Calculated properties

| crystal | space group | case | theory | remark | result |
|---|---|---|---|---|---|
| quartz (SiO₂) | P3₂21, #154 | substitutional Re impurity at the Si site, charge -1, spin 2, about C2 symmetry, nucleus: Si with 4 O at 1.58 to 1.63 Å, 3.18 Å from the atom with the most spin, mean of 2 alike | r²SCAN on HSE06 geometries | the ground state is unsure | Voronoi spin population of the atom 0.011 electrons |
| amorphous InGaZnO₄ (a-InGaZnO₄) | - | O atom (bonded to 1 In and 2 Ga; 3.24 Å from the defect) at an O vacancy (charge +2; the missing O was bonded to 2 Ga and 1 Zn; nearest metals Zn at 1.9 Å, Ga at 2.1 Å, Ga at 2.7 Å, In at 3.6 Å and Ga at 3.8 Å) | LAK on r²SCAN geometries | such values missed their lab check; a learned potential made the glass; includes a lasting rearrangement of the glass | oxygen-17 quadrupolar coupling C_Q 5.90 MHz |